First-principles data

Crystal  Symmetry  System  Method  Remark  Result
bare (001) surface of monoclinic WO3  -  band of the W-O stretch of O bonded to Mo and W (mixed with the Mo-O stretch of O bonded to Mo and W; Mo-Cl stretch of Cl bonded to Mo; one mode per cell) at the reacting site after the step MoO2Cl2 → MoO2Cl* + Cl*, in-plane cell area of 1.1 nm²  DFT (PBEsol)  such values missed their lab check in r2SCAN+rVV10; the product may have lower forms; less sure, as it couples to atoms that were held  ν̃_harm 438 cm-1
the reaction CH3OH* → CH3* + OH* on Mo(110) precovered with 2.7 CH2CHCH2 per nm²  -  1.12 nm² cell  harmonic transition-state theory on optB88-vdW//rev-vdW-DF2  the same calculation in rev-vdW-DF2 missed its lab check on clean surfaces' barriers; only an estimate, as no saddle converged  log₁₀ of the forward rate constant kf (s⁻¹) at 200 °C 6.7; log₁₀ of the forward rate constant kf (s⁻¹) at 300 °C 8.0; log₁₀ of the forward rate constant kf (s⁻¹) at 400 °C 9.0; 300 °C reverse rate constant per site at unit coverages, log10(k/s⁻¹) -7.4
N2 as a molecular interstitial in an amorphous In2O3 matrix  -  -  HSE06 (relaxed in HSE06)  a learned potential made the glass; not checked against measurements; a lower hop is often missed; one hop doesn't show how mobile it is; the sites that gave a value needn't be typical  SD of the minimum one-step N2 hopping barrier across sites bordering voids (charge state 0) 0.56 eV
zinc-blende Si0.5Ge0.5  -  vanadium in an interstitial position, an ordered alloy, charge 0, spin 1/2, about C3v symmetry, nucleus: Si with 4 Ge at 2.38 to 2.42 Å and 1 V at 2.53 Å, 2.53 Å from the atom with the most spin  DD-PBE0 on HSE06 geometries  the ground state is unsure; the isotropic part lacks core polarization  isotropic hyperfine constant a(²⁹Si) 29.4 MHz; b(²⁹Si) (A∥ = a + 2b) -0.32 MHz
F-43m BAs containing 5.7×10²⁰ cm⁻³ of Si_As defects (1.56% of As sites)  -  periodic neutral impurities, r2SCAN lattice of the undoped host, spin-orbit coupling neglected  HSE06 on r2SCAN geometries  not checked against measurements  E_VBM − EF of the pure host at equal hole concentration with a homogeneous compensating background charge 0.253 eV
Fe at the Σ3 (112)[1-10] symmetric tilt grain boundary in fcc Cu  -  substituting on the most compressed Cu site, one solute atom per 0.63 nm²  DFT (r2SCAN)  this method missed its lab check  E_seg relative to a substitutional site in bulk Cu (negative if bound) 0.11 eV
H⁺ release from aqueous [VOF(H2O)4]⁺ to form dissolved [VOF(OH)(H2O)3]  -  -  PBE0-D3(BJ)/SMD//B3LYP-D4 with no outer waters and a literature proton hydration energy  the same calculation in ωB97M-V/SMD missed its lab check; the method's mean absolute error on like measurements is 4.1 log units  pKa value at 25 °C 5.4
H2 on H-terminated Si(110), all top-layer Si dangling bonds capped by H  -  undissociated, 0.80 molecules/nm²  HSE06-D3//r2SCAN+rVV10  not checked against measurements  binding energy to the surface (negative if bound) -0.05 eV
the aqueous cleavage of the Si-O bond of Si(OSiH3)F2-OSiH3 (a cluster model of SiO2) by F⁻  -  6 further explicit waters, etchant at 1 mol/L, associative path  ωB97M-V/C-PCM//B3LYP-D4  this method missed its lab check  ΔG‡ of TS4 (H transfer) measured from the separated reactants at 25 °C 24.8 kJ/mol; Gibbs free energy of the fourth intermediate (adduct) relative to the separated reactants at 25 °C 19.7 kJ/mol; ΔG of TS5 (Si–O cleavage) vs. separated reactants at 25 °C 21.2 kJ/mol; Gibbs free energy of the product complex relative to the separated reactants at 25 °C -4.0 kJ/mol
the reaction Ru(acac)2(CO)2* → Ru(acac)(CO)2* + acac* on Al-terminated RuAl(100) precovered with 14.9 Al per nm²  -  1.61 nm² cell, acac: acetylacetonate  RPBE//rev-vdW-DF2  the program warned about an electronic state; an adsorbed state may be short-lived; the layer is metastable; DFT didn't follow the whole path; the reactant is unbound in this method, so this means little  ETS − EIS, with the adsorbed reactant as initial state 0.17 eV
substitutional nitrogen (N_O) near the interface in an amorphous HfO2-on-InGaZn4O7 stack, both layers amorphous  -  d = 2.9 Å from interface 2 into a-InGaZn4O7, first shell 1 Ga / 3 Zn  DFT (r2SCAN)  one site in one model; one charge is only metastable; the glass itself may hold the carrier; includes a wider rearrangement of the stack; not converged with the cell's size; its depth differs with its charge; the same calculation in HSE06 missed its lab check  thermodynamic charge-state transition energy (+3/+2) measured from the valence band top of amorphous InGaZn4O7 1.44 eV
bare Ru(0001)  -  band of the symmetric Ru-F stretch of F bonded to three Ru (3 modes per cell) at the reacting site after the step WF4* → WF3* + F* (earlier: WF6 dissociates at its bond to F, then the fragment gives F to the face), 1.0 nm² cell  r2SCAN+rVV10  such values missed their lab check in r2SCAN+rVV10; the product may have lower forms  position of the band's lowest-lying mode in the harmonic approximation 377 cm-1; harmonic frequency ω of the band's highest-frequency mode 390 cm-1
amorphous phase of InGaZnO4 (3 K/ps quench)  -  Ga atom (bonded to 4 O; to 5 O without the defect; 2.43 Å from the defect) at an O vacancy (charge +2; the missing O was bonded to 2 Ga and 2 Zn; nearest metals Ga at 2.1 Å, Zn at 2.2 Å, Zn at 2.3 Å, Ga at 2.4 Å and In at 3.4 Å)  DFT (r2SCAN)  such values missed their lab check; a learned potential made the glass; the sign means little, as η is near 1  C_Q (e²qQ/h) of ⁷¹Ga -13.2 MHz; quadrupolar asymmetry parameter ηQ 0.90
wurtzite ZnO  P63mc  Al on Zn's site next to Cu on Zn's site, charge +1, Cs symmetry, local vibrational mode: the 4th highest of 7, mostly of atoms other than the defect's Al  DFT (r2SCAN)  its lab check passed, but had no case like this  ν_harm 656 cm-1
Al(CH3)Cl2* on Rh(100)  -  -  rev-vdW-DF2  this method missed its lab check on binding energies; some starts fell apart, so it may be short-lived  ΔG of adsorption at 200 °C and a pressure of 10 Pa, harmonic adsorbate model -1.02 eV; ΔG of adsorption at 300 °C and a pressure of 10 Pa, harmonic adsorbate model -0.76 eV; ΔG of adsorption at 400 °C and a pressure of 10 Pa, harmonic adsorbate model -0.50 eV
monoclinic zirconia  -  Nb–Cl complex (NbZr–ClO), lowest-energy configuration for each charge state  DFT (r2SCAN)  one charge would lose its carrier to a band; not checked against measurements  transition level ε(-1/0) measured from the VBM 4.16 eV; pressure coefficient of the (0/-1) charge transition level with respect to the valence band edge 21 meV/GPa; pressure dependence of the (0/-1) level depth below EC, d(EC − ET)/dP -20 meV/GPa
zirconium diboride  P6/mmm, no. 191  Li dissolved, element-rich limits at μi = μi(pure element) or where a vacancy formation energy reaches zero, other compounds neglected  PBEsol on r2SCAN geometries  not checked against measurements; may not be converged with the cell's size; this route is in doubt  equilibrium activation energy for diffusion by the interstitial mechanism, relative to its most stable site (Zr-rich limit) 3.41 eV; equilibrium activation energy for diffusion by the interstitial mechanism, relative to its most stable site (B-rich limit) 6.65 eV
cubic indium phosphide  F-43m, no. 216  As atom occupying an In lattice site (AsIn), spin-polarized, total moment 0 μB at charge state +2 and 1 μB at charge state +1  DFT (r2SCAN)  from an extrapolated curve; such barriers missed their lab check, and real ones can be far lower  classical barrier to electron trapping by the defect in charge state +2, from configuration-coordinate curves 0.25 eV
amorphous indium gallium zinc oxide with an atomic ratio of In:Ga:Zn = 2:3:1  -  O atom (bonded to 3 In and 1 Ga; 3.87 Å from the defect) at interstitial H (charge +1; as a hydroxyl; nearest metals Ga at 2.5 Å, In at 2.6 Å, In at 2.6 Å, In at 2.8 Å and Zn at 3.2 Å)  HSE06 on r2SCAN geometries  such values missed their lab check; a learned potential made the glass; includes a lasting rearrangement of the glass  C_Q (e²qQ/h) of ¹⁷O -0.94 MHz
Rh(C2H4)2(ads) on (Al,Rh)-terminated RhAl(110) with Al(CH3)(ads) already present at 4.0 nm⁻²  -  in-plane cell area 1.01 nm²  optB88-vdW//rev-vdW-DF2  the same calculation in rev-vdW-DF2 missed its lab check on clean surfaces; an adsorbed state may be short-lived  formation energy referenced to solid Rh and gas-phase CH4 and H2 3.01 eV; ΔE_ads relative to the clean surface (positive = weaker adsorption) -0.11 eV
rutile (titanium dioxide)  -  Co atom occupying a Ti lattice site (CoTi), charge +1, spin 1, about C1 symmetry, nucleus: O with 3 Ti at 1.93 to 1.99 Å, 2.83 Å from the atom with the most spin, mean of 2 alike  DD-PBE0 on HSE06 geometries  this charge is never the stable one  ¹⁷O hyperfine coupling (Axx + Ayy + Azz)/3 -1.36 MHz; A_dip(¹⁷O) (A∥ = A_iso + 2A_dip) -1.53 MHz; oxygen-17 quadrupole coupling constant (QCC) 1.44 MHz; Voronoi atomic spin population ρ 0.016 electrons
single N atom adsorbed on monolayer 1T-PtS2  -  -  r2SCAN+rVV10  not checked against measurements; one such structure, met by chance  E_ads relative to the isolated atom, incorporated or surface-restructured configuration -2.270 eV
AlTi2C  P6_3/mmc, no. 194  Pt diffusion via vacancies, on the Al sublattice, in a pair with one Al vacancy  PBEsol on r2SCAN geometries  the same calculation in r2SCAN missed its lab check  extrinsic diffusion activation energy (fixed vacancy concentration) 0.70 eV
the second intermediate in the aqueous cleavage of the Si-N bond of Si(CH2SiH3)(OH)2-NHSiH3 (a cluster model of SiCN) by F⁻ with NH4⁺  -  3 further explicit waters, etchant at 1 mol/L, its parts already together, associative path; at this point: adduct  ωB97M-V/SMD//B3LYP-D4  -  Si(central)–N(leaving) Wiberg index 0.35; net atomic charge of the silicon centre from intrinsic atomic orbitals 1.78 e; IAO atomic charge on the departing N atom -0.94 e; Wiberg bond index of the newly formed Si–F bond 0.48